| crystal | system | method | remark | result |
|---|---|---|---|---|
| amorphous In-Ga-Zn oxide (In:Ga:Zn = 3:1:2) | O atom (bonded to 4 In; 3.44 Å from the defect) at interstitial H (charge +1; as a hydroxyl; nearest metals Ga at 2.7 Å, In at 2.8 Å, In at 2.8 Å, In at 2.8 Å and Zn at 2.9 Å) | DFT (r2SCAN) | not checked against measurements; a learned potential made the glass; includes a lasting rearrangement of the glass; without the cell's charged background, about 0.2 eV higher per unit of positive charge; with the core hole its sign may differ | initial-state O 1s binding-energy shift (relative to its element's mean in the defect-free film) 0.34 eV; initial-state O 1s binding-energy shift (relative to the same atom without the defect) -0.07 eV |
| a-SiO2 (4.1 OH/nm²) | band of the bend of CH bonded to two C and Hf (the 5th highest in wavenumber of 6 such; 2 modes per cell) at the reacting site after the step O-H* + O-Hf(C5H5)(NMe2)2* → (O)2Hf(C5H5)(NMe2)* + HNMe2 (earlier: HfCp(NMe2)3 binds at O-H and loses NMe2 as HNMe2), 1.5 nm² supercell | DFT-PBEsol | not checked against measurements; one small patch, and a learned potential made the glass; the product may have lower forms; rough, from few k-points | infrared intensity (per cell, summed over both in-plane directions) 4.3 km/mol |
| product complex of the gas-phase ligand exchange Ti(N(CH3)2)4 + AlH3 → TiH(N(CH3)2)3 + AlH2(N(CH3)2) | in the singlet electronic state | PBE0-D3(BJ)//ωB97X-D3(BJ) | not checked against measurements | enthalpy at 298 K relative to the separated reactants -147.3 kJ/mol |
| Hf-substituted perovskite CaTiO3 (4 Hf on Ti sites per 8 formula units) | one SQS supercell relaxed to zero stress, P1 symmetry, apc ≤ bpc ≤ cpc, monodomain, fixed-strain response at T = 0 K | DFT-PBEsol | the same calculation in r2SCAN+rVV10 missed its lab check; the cell is polar, so this may be a frozen ferroelectric's response; r2SCAN+rVV10 overestimates undoped CaTiO3's permittivity | lowest principal static permittivity 37.8; middle principal static permittivity 42.3; highest principal static permittivity 60.7 |
| CH2C(OH)CHCO(ads) → CH2C(O)CHCO(ads) + H(ads) on the Ni(111) surface | - | harmonic transition-state theory on RPBE//rev-vdW-DF2 | - | log10 of the forward rate constant in s⁻¹ (200 °C) 6.1; log10 of the forward rate constant in s⁻¹ (300 °C) 7.2; log10 of the forward rate constant in s⁻¹ (400 °C) 8.1; log10 of the backward rate constant in s⁻¹ (300 °C, per site at unit coverages) 5.9; log10 of the reaction probability per collision from the gas (300 °C) -5.5 |
| Si-Si scission by NH3(aq) (Si model cluster: SiH(SiH3)2-SiH3) | 3 additional explicit waters, etchant concentration 1 mol/L, direct mechanism with no adduct formation, alternative to the lowest-energy path located | ωB97M-V/SMD//B3LYP-D4 | this method missed its lab check; rough, as a constrained structure stands in for a saddle | Gibbs energy barrier at 25 °C (largest rise from the reactants or any minimum reached first) 159.0 kJ/mol |
| an isolated pair of neutral Kr and Cs atoms | lowest electronic state found | scalar-relativistic r2SCAN | - | energy of the next electron configuration found above the lowest (1.2 Å apart) 0.81 eV; energy of the next electron configuration found above the lowest (1.3 Å apart) 0.78 eV; energy of the next electron configuration found above the lowest (1.4 Å apart) 0.08 eV; energy of the next electron configuration found above the lowest (1.5 Å apart) 0.07 eV; energy of the next electron configuration found above the lowest (1.6 Å apart) 0.60 eV |
| SiHI on CsCl-type RuSi(110) terminated by both Ru and Si | - | rev-vdW-DF2 | - | net Bader charge on the adsorbate 0.19 e; work function change on adsorption (one adsorbate per 0.97 nm²) 0.20 eV; highest harmonic wavenumber of the adsorbate 2077 cm-1 |